DFT results

| compound | case | method | remark | initial-state chemical shift of the O 1s binding energy from its mean in the defect-free film [eV] | initial-state contribution to the O 1s binding energy shift, referenced to the same atom with no defect present [eV] |
|---|---|---|---|---|---|
| amorphous InGaZnO4 quenched at 270 K/ps | O atom (bonded to 1 In and 2 Ga; to 2 Ga and 1 Zn without the defect; 2.66 Å from the defect) at interstitial H (charge +1; as a hydroxyl; nearest metals Ga at 2.4 Å, Zn at 2.4 Å, Zn at 2.6 Å, Zn at 2.9 Å and Zn at 3.2 Å) | r²SCAN | not checked against measurements; a learned potential made the glass; without the cell's charged background, about 0.2 eV higher per unit of positive charge; with the core hole its sign may differ | 0.08 | -0.35 |